DFT results

formula	symmetry	functional	remark	result
trigonal MgO2H2 (0001) grown on trigonal SrMg2Sb2 (0001)	-	r2SCAN+rVV10 with HSE06 band edges	-	valence band lineup (MgO2H2 measured from SrMg2Sb2) -4.43 eV; conduction band lineup (MgO2H2 measured from SrMg2Sb2) 0.822 eV
P4/nmm CaHI(001) on R-3m Ba3P2O8(0001)	-	r2SCAN+rVV10	-	separation work 0.217 J m⁻²; d_min (film–substrate) 3.68 Å; interface dipole potential 0.357 eV
orthorhombic V2SiO4	Imma, No. 74	r2SCAN meta-GGA	-	total magnetic moment per atom 0.00 Bohr magnetons per atom
cubic Fe (110) grown on rhombohedral AlF3 (10-14)	-	r2SCAN+rVV10	this method failed a lab check: work of separation	separation work 0.709 J m⁻²
cubic AgBr (100) grown on cubic SrZrO3 (100)	-	r2SCAN+rVV10 with HSE06 band edges	-	valence band lineup (AgBr measured from SrZrO3) 1.46 eV; conduction band lineup (AgBr measured from SrZrO3) -1.44 eV
BiMgZnInO6	R3	HSE06 hybrid DFT	or more	minimum vertical separation between the two lowest conduction bands near the CBM (HSE06) 3 eV
W on amorphous Al2O3	-	r2SCAN with HSE06 band edges	a learned potential made the glass; doubtful	hole Schottky barrier 4.34 eV
B1 LiF (100) grown on tetragonal AlInAs2 (112) [zincblende (110)]	-	r2SCAN+rVV10 with HSE06 band edges	-	valence band lineup (LiF measured from AlInAs2) -5.94 eV; conduction band lineup (LiF measured from AlInAs2) 4.51 eV